Calculated properties

According to PBEsol, Hf5MoCo4 (space group P4/mmm) (+3% shear strain between [100] and [001]) has an average DOS within approximately ±0.2 eV of the Fermi level of 0.914 states/eV per atom, a spin polarization near the Fermi level of 1.43 %, a max. atomic spin moment m_s of 0.632 Bohr magnetons, a total energy per atom referenced to zero strain of 2.375 meV/atom and a shear component of the stress tensor of 1.653 GPa.

At the r2SCAN-L level, Ti5In4Ga (space group P4/mmm) (-1.5% uniaxial strain along [110]) shows an average DOS within approximately ±0.2 eV of the Fermi level of 0.786 states/eV per atom.

According to mBEEF, cubic Laves phase YCo2 (+1.6% biaxial strain in the (111) plane, other dimensions held) has an average DOS within approximately ±0.2 eV of the Fermi level of 0.757 states/eV per atom, a spin polarization near the Fermi level of -56.73 % and a max. atomic spin moment m_s of 1.290 Bohr magnetons.

At the rVV10 level, TaSe2 (space group Fmm2) (+2% biaxial strain in the (010) plane, other dimensions held) shows an average DOS within approximately ±0.2 eV of the Fermi level of 0.899 states/eV per atom, a Fermi-surface average of v_F of 2.383 10⁵ m/s, a total energy per atom referenced to zero strain of 10.90 meV/atom and a mean in-plane normal stress in the tension-positive convention of 3.607 GPa.

According to r2SCAN, bcc Ta has an average DOS within approximately ±0.2 eV of the Fermi level of 1.278 states/eV per atom, a Fermi-surface average of v_F of 6.135 10⁵ m/s and a ΔE relative to Cccm of -94.30 meV/atom.

At the r2SCAN+rVV10 level, ZrFe2Sb (space group P63/mmc) (remark: not the ground state) shows an average DOS within approximately ±0.2 eV of the Fermi level of 0.659 states/eV per atom, a spin polarization near the Fermi level of -25.08 % and a max. atomic spin moment m_s of 2.531 Bohr magnetons.

According to AM05, D019 Fe3Ga (space group P63/mmc) (+3% biaxial strain in the (0001) plane, other dimensions held) has an average DOS within approximately ±0.2 eV of the Fermi level of 0.578 states/eV per atom, a spin polarization near the Fermi level of -42.23 % and a max. atomic spin moment m_s of 2.274 Bohr magnetons. As measured, unstrained Fe3Ga (Fm-3m) has an ordered moment of 1.5 μB (for Fe, 298 K, site A).

According to PBEsol, ZrAu5Ag2 (space group I4/mmm) (on the lattice of ZrPd5Ag2) has an average DOS within approximately ±0.2 eV of the Fermi level of 0.359 states/eV per atom.